formula & symmetry & system & method & remark & principal ¹⁷⁷Hf hyperfine value (smallest in size) [MHz] & principal ¹⁷⁷Hf hyperfine value (middle in size) [MHz] & principal ¹⁷⁷Hf hyperfine value (largest in size) [MHz] \\
\hline
monoclinic hafnium(IV) oxide & P2$_1$/c & point defect V$_\text{Hf}$, charge +1, spin 1/2, about C1 symmetry, nucleus: Hf with 7 O at 2.04 to 2.22 Å, 2.22 Å from the atom with the most spin & HSE & a lower, rearranged state exists; the state is in doubt; the isotropic part lacks core polarization & -10.5 & -10.7 & -12.7 \\